First-principles data

monoclinic In$_{4}$Na$_{2}$ICl$_{5}$ [C2/m, monoclinic]
functional: r2SCAN
formation energy per atom: -1.23 eV/atom

rhombohedral PtSnHfSe$_{6}$ [R3, rhombohedral], under 4.5 GPa pressure
functional: r2SCAN+D3(BJ)
mean atomic volume: 22.3 Å³ per atom

3R-MoSe2 [R3m], +2.4% biaxial strain in the (0001) plane, other dimensions held
functional: CHGNet 0.3.0+D3(BJ) (machine-learned potential)
energy difference ΔE with respect to the unstrained lattice: 14.63 meV atom⁻¹
average in-plane stress (tensile positive): 4.445 GPa

orthorhombic InPdSc [Cmcm, orthorhombic]
functional: r2SCAN
calculated electronic band gap: 0.00 eV

tetragonal GaAuTe$_{2}$ [I$\bar{4}$2d, tetragonal]
functional: rev-vdW-DF2
formation energy per atom: -0.16 eV/atom

Al4NAs2P [I-4]
functional: LDA
remark: without LO-TO splitting
highest optical phonon frequency at Γ: 591 1/cm

CaHgI2 [R-3m, #166], (11-20)-plane biaxial strain: +4.5%
functional: r2SCAN
mean atomic volume: 46.7 Å³ per atom

orthorhombic Cu$_{4}$AuLi$_{5}$ [Cmmm, orthorhombic]
functional: PBEsol
formation energy per atom: -0.12 eV/atom